Calculated properties

We ran GGA-PBEsol on a neutral Te vacancy (site 3 of 4) in BeZnTe2 (Cm) (32-atom cell, from the pure elements) and found that its E<sub>form</sub> is 3.15 eV.

When neutral Sb on the Te site in USbTe (P4/nmm) (supercell of 24 atoms) is calculated with PBEsol+SOC, the N(E) within ~0.4 eV of E<sub>F</sub> is 1.792 states/eV per atom, the cell spin magnetic moment is 15.83 Bohr magnetons, the maximum local spin moment is 1.931 Bohr magnetons and the largest magnitude of the atomic orbital moment μ<sub>L</sub> is 2.904 Bohr magnetons.

When a (101)-oriented ScHf<sub>4</sub>Rh<sub>5</sub> surface (P4/mmm) (12.6 Å thick film) is calculated with HSE (remark: doubtful: it includes the strain energy of another functional's geometry), the surface energy is 2.08 J/m^2.

When a neutral missing Rh atom (next to 2 Ir and 10 Rh) in IrRh<sub>7</sub> (Fm-3m) (Rh-rich case, periodic cell with 32 atoms) is calculated with HSE (remark: doubtful: it includes the strain energy of another functional's geometry), the E<sub>form</sub> is 2.16 eV.

We ran r²SCAN on neutral Ba on the In site in Ba<sub>2</sub>OsInO<sub>6</sub> (Fm-3m) (supercell of 40 atoms) (remark: not the ground state) and found that its computed widest band gap in the vicinity of the Fermi level is 0.468 eV and its computed E<sub>LUMO</sub> − E<sub>HOMO</sub> is 0.000 eV.

We ran MACE-MPA-0 (machine-learned potential) on LaIrSbO6 (P312) and found that its Voigt–Reuss–Hill shear modulus is 43.17 GPa, its VRH Young's modulus is 116.6 GPa, its elastic constant C<sub>11</sub> is 206.5 GPa, its elastic constant C<sub>12</sub> is 115.7 GPa, its elastic constant C<sub>13</sub> is 99.10 GPa and its elastic constant C<sub>33</sub> is 150.8 GPa.

When a Sb-on-Bi substitution in BaPd<sub>4</sub>Bi<sub>2</sub> (P4<sub>2</sub>/mnm) (1 out of 8) is calculated with r²SCAN, the N(E) within ~0.4 eV of E<sub>F</sub> is 0.530 states/eV per atom.

We ran HSE on LaCe<sub>2</sub>Sn<sub>3</sub>Bi<sub>6</sub> (C2/m) (remark: doubtful: it includes the strain energy of another functional's geometry) and found that its ΔE<sub>mix</sub> vs. P4/mmm LaSnBi<sub>2</sub> and P4/mmm CeSnBi<sub>2</sub> is 4.103 meV/atom.

We ran r²SCAN on MoNi<sub>2</sub>Si<sub>3</sub> (R3m) and found that its lattice parameter a is 3.743 Å, its lattice parameter c is 20.20 Å, its mass density is 6.050 g/cm3, its average nearest-neighbor distance is 2.320 Å and its mean bond length at the Ni site for 8-fold coordination is 2.377 Å.

When Ge substituting for Al in WAlO4 (C2/m) (1 in 6) is calculated with r2SCAN-L (remark: doubtful: it includes the strain energy of another functional's geometry), the substitution energy E<sub>sub</sub> is 4.50 eV.

We ran PET-OMAD-S (machine-learned potential) on Zr<sub>2</sub>Mo<sub>3</sub>Ir (P6<sub>3</sub>/mmc) and found that its Voigt–Reuss–Hill shear modulus is 61.95 GPa, its VRH Young's modulus is 168.0 GPa, its elastic constant C<sub>11</sub> is 282.0 GPa, its elastic constant C<sub>12</sub> is 155.7 GPa, its elastic constant C<sub>13</sub> is 140.9 GPa and its elastic constant C<sub>33</sub> is 314.5 GPa.

When CaMgAgAu<sub>4</sub> (I-4m2) is calculated with r2SCAN+D3(BJ)-ATM+SOC, the mean atomic volume is 19.0 A^3/atom.